{"compound": "NbPd6Cu", "space_group": "P4/mmm", "system": "point defect Fe_Cu, 1 in every 4 substituted", "method": "r²SCAN", "cell length a [angstrom]": 3.908, "lattice constant c [angstrom]": 7.741, "average distance from the impurity site to the 12 nearest atoms [angstrom]": 2.747, "ΔV/V (per-atom volumes) [%]": 0.214}